First-principles data

LDA gives an isolated sheet of NbBiCl (space group P3m1, no. 156) (thickness of 2 layers) a DOS within ~0.2 eV of EF of 0.555 states/eV per atom.

r²SCAN predicts that a neutral N vacancy in Al2NP (space group R3m) (28-atom cell) has an average outward breathing displacement of the defect's nearest neighbours of 0.082 Å and a largest atomic shift in the host crystal of 0.481 Å.

PBE gives WMoGe₂Si₂(010) (space group Amm2, no. 38) (slab thickness = 7.0 Å) an E_surf of 1.9 J/m^2.

CHGNet 0.3.0 (machine-learned potential) predicts that ordered AlP₀.₄As₀.₆ (space group R3m, no. 160) has a cell volume per atom of 22 Å3/atom.

HSE06 gives A-type scandium sesquioxide(11-20) (slab thickness = 10.1 Å) an electron affinity of 1.3 eV.

optB88-vdW gives ordered Sc₀.₂₅Al₀.₇₅N(010) (space group Cm, no. 8) (slab thickness = 8.0 Å) a valence band maximum below the vacuum level of 5.0 eV.

WC predicts that KMg₂Zn₂AsO₃ (space group Amm2, no. 38) has an enthalpy of formation of -1.4 eV/atom.

PET-OMat-S (machine-learned potential) predicts that Si_Pt⁰ (next to 2 Ge and 4 Si) in ordered PtGe₀.₅Si₀.₅ (space group Pmma, no. 51) (32-atom cell, chemical potentials of the pure elements) has a ΔEf of 2.8 eV.